Computed values

1. zincblende BN, point defect P$_\text{i}$, defect charge +1, concentration 1e20 cm⁻³, carrier-phonon scattering not included: r²SCAN + T-matrix and Boltzmann transport (remark: this method missed its lab check on dopants that give free carriers; the defect's scattering is probably a little low) lattice thermal conductivity at 300 K (free paths limited by boundaries to 20 nm) 48.3 W/(m K), lattice thermal conductivity at 300 K (free paths limited by boundaries to 100 nm) 99.0 W/(m K), lattice thermal conductivity at 300 K (free paths limited by boundaries to 1000 nm) 149 W/(m K)